Calculations on gaseous Ga2(NEt2)2(tBu)2Cl2 in the saturated vapor over solid Ga2(NEt2)2(tBu)2Cl2 (molecular crystal, SG P1̄, 1 f.u./primitive cell) with r2SCAN-D4//rev-vdW-DF2 (remark: the same calculation in rev-vdW-DF2 missed its lab check on differences between like compounds; melting and decomposition are ignored; this method overstates metal-organics' vapor pressures, on average over tenfold; a very soft mode may overstate the entropy and pressure) yield a mole fraction (at the temperature where the vapor pressure is 1 Torr) of 1.
Calculations on gaseous Pb2Br4 in the saturated vapor over solid PbBr2 (chain structure, space group Pnma, 4 formula units per primitive cell) with rev-vdW-DF2 (remark: this method missed its lab check on differences between like compounds; melting and decomposition are ignored; the crystal's vibrations may need more k-points; this functional's sublimation energies depend on the pseudopotentials) yield a mole fraction (at the temperature where the vapor pressure is 1 Torr) of 0.015.
With r2SCAN-D4//rev-vdW-DF2, we obtain for gaseous TaCl5 in the saturated vapor over solid Ta2Cl10 (molecular crystal, space group C2/m, Z = 3 in the primitive cell) (remark: the same calculation in rev-vdW-DF2 missed its lab check on differences between like compounds; melting and decomposition are ignored) a mole fraction (at the temperature where the vapor pressure is 1 Torr) of 1.
With rev-vdW-DF2, we obtain for gaseous Cd2(S2CNEt2)4 in the saturated vapor over solid Cd2(S2CNEt2)4 (molecular crystal, space group P21/c, Z = 2 in the primitive cell) (remark: this method missed its lab check on differences between like compounds; melting and decomposition are ignored; this method overstates metal-organics' vapor pressures, on average over tenfold; this functional's sublimation energies depend on the pseudopotentials) a mole fraction (at the temperature where the vapor pressure is 1 Torr) of 4e-05.
With r2SCAN-D4//rev-vdW-DF2, we obtain for gaseous Zr2(thd)2(OiPr)6 in the saturated vapor over solid Zr2(thd)2(OiPr)6 (molecular crystal, space group P-1, 1 formula unit per primitive cell, an ordered model of a disordered crystal) (remark: the same calculation in rev-vdW-DF2 missed its lab check on differences between like compounds; melting and decomposition are ignored; this method overstates metal-organics' vapor pressures, on average over tenfold; a very soft mode may overstate the entropy and pressure) a mole fraction (at the temperature where the vapor pressure is 1 Torr) of 0.78.
With r2SCAN-D4//rev-vdW-DF2, we obtain for gaseous Al2(C4H7O3)2(Me)4 in the saturated vapor over solid Al2(C4H7O3)2(Me)4 (C4H7O3 has SMILES COC(=O)C(C)[O-]) (molecular solid, P21/c, 2 f.u. per primitive cell, assumed isostructural with the gallium analogue) (remark: the same calculation in rev-vdW-DF2 missed its lab check on differences between like compounds; melting and decomposition are ignored; this method overstates metal-organics' vapor pressures, on average over tenfold) a mole fraction (at the temperature where the vapor pressure is 1 Torr) of 0.99.
Calculations on gaseous Zn2(C5Me5)2 in the saturated vapor over solid Zn2(C5Me5)2 (molecular crystal, space group P-1, 2 formula units per primitive cell) with PBE0-D4//rev-vdW-DF2 (remark: the same calculation in rev-vdW-DF2 missed its lab check on differences between like compounds; melting and decomposition are ignored; this method overstates metal-organics' vapor pressures, on average over tenfold; a very soft mode may overstate the entropy and pressure) yield a mole fraction (at the temperature where the vapor pressure is 1 Torr) of 1.
With r2SCAN-D4//rev-vdW-DF2, we obtain for gaseous WC4F6O4 in the saturated vapor over solid W2(O2CCF3)4 (molecules joined by long bonds, space group P-1, 1 formula unit per primitive cell, hypothetical packing copied from the Mo analogue) (remark: the same calculation in rev-vdW-DF2 missed its lab check on differences between like compounds; melting and decomposition are ignored; this method overstates metal-organics' vapor pressures, on average over tenfold; a very soft mode may overstate the entropy and pressure) a mole fraction (at the temperature where the vapor pressure is 1 Torr) of 1.3e-33.
Calculations on gaseous Nb2Cl10 in the saturated vapor over solid Nb2Cl10 (molecular crystal, space group P21/c, Z = 2 in the primitive cell) with r2SCAN-D4//rev-vdW-DF2 (remark: the same calculation in rev-vdW-DF2 missed its lab check on differences between like compounds; melting and decomposition are ignored) yield a mole fraction (at the temperature where the vapor pressure is 1 Torr) of 0.00013.
Calculations on gaseous NbF5 in the saturated vapor over solid Nb4F20 (molecular crystal, SG C2/m, 1 f.u./primitive cell) with r2SCAN+rVV10//rev-vdW-DF2 (remark: the same calculation in rev-vdW-DF2 missed its lab check on differences between like compounds; melting and decomposition are ignored) yield a mole fraction (at the temperature where the vapor pressure is 1 Torr) of 0.86.
Calculations on gaseous Ga2(dmae)2Cl4 in the saturated vapor over solid Ga2(dmae)2Cl4 (molecular crystal, space group P21/c, Z = 2 in the primitive cell) with r2SCAN-D4//rev-vdW-DF2 (remark: the same calculation in rev-vdW-DF2 missed its lab check on differences between like compounds; melting and decomposition are ignored; this method overstates metal-organics' vapor pressures, on average over tenfold) yield a mole fraction (at the temperature where the vapor pressure is 1 Torr) of 0.85.
Calculations on gaseous Al3(OMe)3Cl6 in the saturated vapor over solid Al3(OMe)3Cl6 (molecular crystal, space group P21/c, Z = 4 in the primitive cell) with r2SCAN+rVV10//rev-vdW-DF2 (remark: the same calculation in rev-vdW-DF2 missed its lab check on differences between like compounds; melting and decomposition are ignored) yield a mole fraction (at the temperature where the vapor pressure is 1 Torr) of 1.